First-principles data

With scalar-relativistic r2SCAN, we obtain for a two-atom system of uncharged Rb and Rh in free space (lowest-energy electronic solution found) a highest occupied orbital energy (2.2 Å apart) of -2.53 eV.
With scalar-relativistic r2SCAN, we obtain for a two-atom system of uncharged Cs and Hf in free space (lowest-energy electronic solution found) a highest occupied orbital energy (2.6 Å apart) of -2.55 eV, a highest occupied orbital energy (2.8 Å apart) of -2.42 eV and a highest occupied orbital energy (3 Å apart) of -2.29 eV.
With scalar-relativistic r2SCAN, we obtain for a two-atom system of uncharged Sn and Bi in free space (lowest-energy electronic solution found) a highest occupied orbital energy (0.4 Å apart) of -4.81 eV, a highest occupied orbital energy (0.45 Å apart) of -4.14 eV, a highest occupied orbital energy (0.5 Å apart) of -3.73 eV, a highest occupied orbital energy (0.6 Å apart) of -3.56 eV, a highest occupied orbital energy (0.7 Å apart) of -1.82 eV and a highest occupied orbital energy (0.8 Å apart) of -1.62 eV.
Calculations on an isolated pair of neutral C and Nb atoms (lowest electronic state found) with scalar-relativistic r2SCAN yield a highest occupied orbital energy (0.125 Å apart) of -4.71 eV, a highest occupied orbital energy (0.15 Å apart) of -4.82 eV, a highest occupied orbital energy (0.2 Å apart) of -4.97 eV, a highest occupied orbital energy (0.25 Å apart) of -3.53 eV, a highest occupied orbital energy (0.3 Å apart) of -4.60 eV and a highest occupied orbital energy (0.35 Å apart) of -4.30 eV.
Calculations on an isolated pair of neutral H and Sn atoms (lowest electronic state found) with scalar-relativistic r2SCAN yield a highest occupied orbital energy (0.25 Å apart) of -5.64 eV, a highest occupied orbital energy (0.3 Å apart) of -5.58 eV, a highest occupied orbital energy (0.35 Å apart) of -5.55 eV, a highest occupied orbital energy (0.4 Å apart) of -5.54 eV, a highest occupied orbital energy (0.45 Å apart) of -5.53 eV and a highest occupied orbital energy (0.5 Å apart) of -5.51 eV.
Calculations on a two-atom system of uncharged Cd and Ta in free space (lowest-energy electronic solution found) with scalar-relativistic r2SCAN yield a highest occupied orbital energy (2.6 Å apart) of -3.60 eV and a highest occupied orbital energy (2.8 Å apart) of -3.54 eV.
With scalar-relativistic r2SCAN, we obtain for a two-atom system of uncharged S and Pb in free space (lowest-energy electronic solution found) a highest occupied orbital energy (1.3 Å apart) of -4.35 eV, a highest occupied orbital energy (1.4 Å apart) of -4.63 eV, a highest occupied orbital energy (1.5 Å apart) of -4.94 eV, a highest occupied orbital energy (1.6 Å apart) of -5.26 eV, a highest occupied orbital energy (1.8 Å apart) of -5.86 eV and a highest occupied orbital energy (2 Å apart) of -6.28 eV.
Calculations on an isolated pair of neutral Ni and Ge atoms (lowest electronic state found) with scalar-relativistic r2SCAN yield a highest occupied orbital energy (2 Å apart) of -4.63 eV.
With scalar-relativistic r2SCAN, we obtain for a two-atom system of uncharged F and Cd in free space (lowest-energy electronic solution found) a highest occupied orbital energy (0.2 Å apart) of -4.84 eV, a highest occupied orbital energy (0.25 Å apart) of -4.99 eV, a highest occupied orbital energy (0.3 Å apart) of -4.89 eV, a highest occupied orbital energy (0.35 Å apart) of -4.25 eV, a highest occupied orbital energy (0.4 Å apart) of -3.65 eV and a highest occupied orbital energy (0.45 Å apart) of -3.40 eV.
Calculations on an isolated pair of neutral Sn and Cs atoms (lowest electronic state found) with scalar-relativistic r2SCAN yield a highest occupied orbital energy (0.8 Å apart) of -3.30 eV, a highest occupied orbital energy (0.9 Å apart) of -2.61 eV, a highest occupied orbital energy (1 Å apart) of -2.66 eV, a highest occupied orbital energy (1.1 Å apart) of -2.91 eV, a highest occupied orbital energy (1.2 Å apart) of -3.05 eV and a highest occupied orbital energy (1.3 Å apart) of -3.11 eV.
With scalar-relativistic r2SCAN, we obtain for a two-atom system of uncharged Cd and Pt in free space (lowest-energy electronic solution found) a highest occupied orbital energy (1.5 Å apart) of -4.76 eV, a highest occupied orbital energy (1.6 Å apart) of -4.76 eV, a highest occupied orbital energy (1.8 Å apart) of -4.79 eV, a highest occupied orbital energy (2 Å apart) of -4.51 eV, a highest occupied orbital energy (2.2 Å apart) of -4.29 eV and a highest occupied orbital energy (2.4 Å apart) of -4.33 eV.
With scalar-relativistic r2SCAN, we obtain for a two-atom system of uncharged Rh and Xe in free space (lowest-energy electronic solution found) a highest occupied orbital energy (0.35 Å apart) of -3.95 eV, a highest occupied orbital energy (0.4 Å apart) of -4.03 eV, a highest occupied orbital energy (0.45 Å apart) of -4.22 eV, a highest occupied orbital energy (0.5 Å apart) of -4.25 eV, a highest occupied orbital energy (0.6 Å apart) of -4.35 eV and a highest occupied orbital energy (0.7 Å apart) of -3.02 eV.
With scalar-relativistic r2SCAN, we obtain for a two-atom system of uncharged Mg and Tl in free space (lowest-energy electronic solution found) a highest occupied orbital energy (0.6 Å apart) of -6.06 eV, a highest occupied orbital energy (0.7 Å apart) of -5.80 eV, a highest occupied orbital energy (0.8 Å apart) of -6.01 eV, a highest occupied orbital energy (0.9 Å apart) of -5.28 eV, a highest occupied orbital energy (1 Å apart) of -5.41 eV and a highest occupied orbital energy (1.1 Å apart) of -5.37 eV.
With scalar-relativistic r2SCAN, we obtain for a two-atom system of uncharged Li and Ar in free space (lowest-energy electronic solution found) a highest occupied orbital energy (1.2 Å apart) of -2.89 eV, a highest occupied orbital energy (1.3 Å apart) of -2.81 eV, a highest occupied orbital energy (1.4 Å apart) of -2.76 eV, a highest occupied orbital energy (1.5 Å apart) of -2.72 eV, a highest occupied orbital energy (1.6 Å apart) of -2.70 eV and a highest occupied orbital energy (1.8 Å apart) of -2.69 eV.
With scalar-relativistic r2SCAN, we obtain for an isolated pair of neutral Fe and Se atoms (lowest electronic state found) a highest occupied orbital energy (1.2 Å apart) of -4.86 eV, a highest occupied orbital energy (1.3 Å apart) of -4.80 eV, a highest occupied orbital energy (1.4 Å apart) of -4.93 eV, a highest occupied orbital energy (1.5 Å apart) of -5.02 eV, a highest occupied orbital energy (1.6 Å apart) of -5.00 eV and a highest occupied orbital energy (1.8 Å apart) of -4.98 eV.
Calculations on an isolated pair of neutral Cr and Re atoms (lowest electronic state found) with scalar-relativistic r2SCAN yield a highest occupied orbital energy (1.3 Å apart) of -3.44 eV, a highest occupied orbital energy (1.4 Å apart) of -3.53 eV, a highest occupied orbital energy (1.5 Å apart) of -3.61 eV, a highest occupied orbital energy (1.6 Å apart) of -2.52 eV, a highest occupied orbital energy (1.8 Å apart) of -3.75 eV and a highest occupied orbital energy (2 Å apart) of -3.79 eV.
Calculations on a two-atom system of uncharged Br and Kr in free space (lowest-energy electronic solution found) with scalar-relativistic r2SCAN yield a highest occupied orbital energy (1.3 Å apart) of -2.19 eV, a highest occupied orbital energy (1.4 Å apart) of -2.14 eV, a highest occupied orbital energy (1.5 Å apart) of -2.10 eV, a highest occupied orbital energy (1.6 Å apart) of -1.89 eV, a highest occupied orbital energy (1.8 Å apart) of -2.72 eV and a highest occupied orbital energy (2 Å apart) of -4.10 eV.
Calculations on a two-atom system of uncharged N and Ti in free space (lowest-energy electronic solution found) with scalar-relativistic r2SCAN yield a highest occupied orbital energy (0.1 Å apart) of -2.20 eV, a highest occupied orbital energy (0.125 Å apart) of -4.43 eV, a highest occupied orbital energy (0.15 Å apart) of -4.56 eV, a highest occupied orbital energy (0.2 Å apart) of -4.71 eV, a highest occupied orbital energy (0.25 Å apart) of -4.75 eV and a highest occupied orbital energy (0.3 Å apart) of -4.40 eV.
With scalar-relativistic r2SCAN, we obtain for an isolated pair of neutral O and Zn atoms (lowest electronic state found) a highest occupied orbital energy (0.4 Å apart) of -8.02 eV, a highest occupied orbital energy (0.45 Å apart) of -8.06 eV, a highest occupied orbital energy (0.5 Å apart) of -8.12 eV, a highest occupied orbital energy (0.6 Å apart) of -7.50 eV, a highest occupied orbital energy (0.7 Å apart) of -6.92 eV and a highest occupied orbital energy (0.8 Å apart) of -6.73 eV.
With scalar-relativistic r2SCAN, we obtain for a two-atom system of uncharged N and Ca in free space (lowest-energy electronic solution found) a highest occupied orbital energy (1.5 Å apart) of -3.84 eV, a highest occupied orbital energy (1.6 Å apart) of -3.71 eV and a highest occupied orbital energy (1.8 Å apart) of -3.06 eV.
With scalar-relativistic r2SCAN, we obtain for a two-atom system of uncharged Xe and La in free space (lowest-energy electronic solution found) a highest occupied orbital energy (2.4 Å apart) of -2.58 eV, a highest occupied orbital energy (2.6 Å apart) of -2.69 eV, a highest occupied orbital energy (2.8 Å apart) of -2.79 eV, a highest occupied orbital energy (3 Å apart) of -2.58 eV, a highest occupied orbital energy (3.25 Å apart) of -2.67 eV and a highest occupied orbital energy (3.5 Å apart) of -2.76 eV.
Calculations on a two-atom system of uncharged He and Rb in free space (lowest-energy electronic solution found) with scalar-relativistic r2SCAN yield a highest occupied orbital energy (0.3 Å apart) of -3.61 eV, a highest occupied orbital energy (0.35 Å apart) of -3.47 eV, a highest occupied orbital energy (0.4 Å apart) of -3.24 eV, a highest occupied orbital energy (0.45 Å apart) of -3.05 eV, a highest occupied orbital energy (0.5 Å apart) of -2.95 eV and a highest occupied orbital energy (0.6 Å apart) of -2.93 eV.
Calculations on a two-atom system of uncharged B and Zr in free space (lowest-energy electronic solution found) with scalar-relativistic r2SCAN yield a highest occupied orbital energy (0.4 Å apart) of -4.04 eV, a highest occupied orbital energy (0.45 Å apart) of -3.70 eV, a highest occupied orbital energy (0.5 Å apart) of -3.19 eV, a highest occupied orbital energy (0.6 Å apart) of -2.52 eV, a highest occupied orbital energy (0.7 Å apart) of -2.25 eV and a highest occupied orbital energy (0.8 Å apart) of -2.22 eV.
With scalar-relativistic r2SCAN, we obtain for an isolated pair of neutral Co and In atoms (lowest electronic state found) a highest occupied orbital energy (1.3 Å apart) of -4.03 eV, a highest occupied orbital energy (1.4 Å apart) of -3.96 eV, a highest occupied orbital energy (1.5 Å apart) of -4.08 eV, a highest occupied orbital energy (1.6 Å apart) of -4.21 eV, a highest occupied orbital energy (1.8 Å apart) of -4.03 eV and a highest occupied orbital energy (2 Å apart) of -4.17 eV.
With scalar-relativistic r2SCAN, we obtain for an isolated pair of neutral Nb and Tc atoms (lowest electronic state found) a highest occupied orbital energy (1.3 Å apart) of -3.64 eV, a highest occupied orbital energy (1.4 Å apart) of -3.75 eV, a highest occupied orbital energy (1.5 Å apart) of -3.89 eV, a highest occupied orbital energy (1.6 Å apart) of -4.03 eV, a highest occupied orbital energy (1.8 Å apart) of -4.32 eV and a highest occupied orbital energy (2 Å apart) of -4.35 eV.
With scalar-relativistic r2SCAN, we obtain for a two-atom system of uncharged O and P in free space (lowest-energy electronic solution found) a highest occupied orbital energy (0.1 Å apart) of -2.64 eV, a highest occupied orbital energy (0.125 Å apart) of -2.70 eV, a highest occupied orbital energy (0.15 Å apart) of -1.12 eV, a highest occupied orbital energy (0.2 Å apart) of -3.41 eV, a highest occupied orbital energy (0.25 Å apart) of -4.81 eV and a highest occupied orbital energy (0.3 Å apart) of -4.94 eV.
With scalar-relativistic r2SCAN, we obtain for a two-atom system of uncharged Zn and Pb in free space (lowest-energy electronic solution found) a highest occupied orbital energy (1.4 Å apart) of -5.63 eV, a highest occupied orbital energy (1.5 Å apart) of -5.58 eV, a highest occupied orbital energy (1.6 Å apart) of -5.38 eV, a highest occupied orbital energy (1.8 Å apart) of -5.07 eV, a highest occupied orbital energy (2 Å apart) of -4.82 eV and a highest occupied orbital energy (2.2 Å apart) of -4.61 eV.
Calculations on an isolated pair of neutral Te and Hg atoms (lowest electronic state found) with scalar-relativistic r2SCAN yield a highest occupied orbital energy (0.4 Å apart) of -4.22 eV, a highest occupied orbital energy (0.45 Å apart) of -3.39 eV, a highest occupied orbital energy (0.5 Å apart) of -3.15 eV, a highest occupied orbital energy (0.6 Å apart) of -3.92 eV, a highest occupied orbital energy (0.7 Å apart) of -2.42 eV and a highest occupied orbital energy (0.8 Å apart) of -2.17 eV.
With scalar-relativistic r2SCAN, we obtain for a two-atom system of uncharged Li and Pt in free space (lowest-energy electronic solution found) a highest occupied orbital energy (1.5 Å apart) of -5.02 eV, a highest occupied orbital energy (1.6 Å apart) of -5.30 eV and a highest occupied orbital energy (1.8 Å apart) of -5.08 eV.
Calculations on a two-atom system of uncharged Pd and Cs in free space (lowest-energy electronic solution found) with scalar-relativistic r2SCAN yield a highest occupied orbital energy (2.4 Å apart) of -2.98 eV.
With scalar-relativistic r2SCAN, we obtain for a two-atom system of uncharged Cu and Lu in free space (lowest-energy electronic solution found) a highest occupied orbital energy (0.35 Å apart) of -5.89 eV, a highest occupied orbital energy (0.4 Å apart) of -6.35 eV, a highest occupied orbital energy (0.45 Å apart) of -6.35 eV, a highest occupied orbital energy (0.5 Å apart) of -5.35 eV, a highest occupied orbital energy (0.6 Å apart) of -4.32 eV and a highest occupied orbital energy (0.7 Å apart) of -3.58 eV.
Calculations on a two-atom system of uncharged O and Ca in free space (lowest-energy electronic solution found) with scalar-relativistic r2SCAN yield a highest occupied orbital energy (0.8 Å apart) of -2.39 eV, a highest occupied orbital energy (0.9 Å apart) of -2.39 eV, a highest occupied orbital energy (1 Å apart) of -2.40 eV, a highest occupied orbital energy (1.1 Å apart) of -2.46 eV, a highest occupied orbital energy (1.2 Å apart) of -2.72 eV and a highest occupied orbital energy (1.3 Å apart) of -3.14 eV.